Task: estimate the LDA result for hexagonal NaNbSeS (space group P-6m2, no. 187) (-2.25% uniaxial strain parallel to [0001]).
Answer: hole effective mass (harmonic mean over directions) 0.615 mₑ, strain energy 3.864 meV per atom and σ (uniaxial, tension positive) -2.842 GPa

Q: What does PBE give for Si3Ge2Sn (space group Imm2) (-0.5% biaxial strain in the (001) plane)?
A: The length of lattice vector a is 4.041 angstrom, the cell length b is 4.047 angstrom, the cell parameter along the c axis is 17.36 angstrom, the density ρ is 4.074 g/cc, the average nearest-neighbour interatomic distance is 2.454 angstrom and the shortest Sn–neighbor distance in the first coordination shell is 2.577 angstrom.